First-principles data

Task: estimate the DFT-HSE06 result for Sn on In's site with added H near the interface of amorphous HfO2 on amorphous In3GaZn2O8 (3.1 Å into the amorphous In3GaZn2O8 from interface 1) (remark: one site in one model; not checked against measurements).
Answer: dissociation energy for release of a free H atom, E$_{F}$ = E$_{VBM}$ of a-In$_{3}$GaZn$_{2}$O$_{8}$ 4.80 eV, E$_{b}$(H) at E$_{F}$ = midgap of a-In$_{3}$GaZn$_{2}$O$_{8}$ (vs. free H atom, E$_{b}$ > 0 means bound) 3.67 eV and dissociation energy for release of a free H atom, E$_{F}$ = E$_{CBM}$ of a-In$_{3}$GaZn$_{2}$O$_{8}$ 2.53 eV